According to r²SCAN, yttrium-doped wurtzite Al₀.₇₅Sc₀.₂₅N (4.17% of cation sites) (cell and ions relaxed to zero stress, single Al₃₄Sc₁₂Y₂N₄₈ SQS cell) (remark: the same calculation in r2SCAN+rVV10 missed its lab check) has a square of the thickness-mode electromechanical coupling factor kt of 14.9 %.
According to r2SCAN+rVV10, Ca and Ti co-doped wurtzite GaN (8.33% and 8.33% of cation sites, respectively) (cell and ions relaxed to zero stress, single Ga₄₀Ca₄Ti₄N₄₈ SQS cell) (remark: not checked against measurements) has a square of the thickness-mode electromechanical coupling factor kt of 3.6 %.
At the LDA level, Zn and W co-doped wurtzite AlN (6.25% and 2.08% of cation sites, respectively) (cell and ions relaxed to zero stress, single Al₄₄Zn₃WN₄₈ SQS cell) (remark: the same calculation in r2SCAN+rVV10 missed its lab check) shows a square of the thickness-mode electromechanical coupling factor kt of 8.6 %.
At the PBEsol level, wurtzite AlN with In on 16.7% of the cation sites ((0001) film at 0% biaxial strain, one quasi-random Al40In8N48 cell) (remark: the same calculation in r2SCAN+rVV10 missed its lab check) shows a square of the thickness-mode electromechanical coupling factor kt of 5.9 %.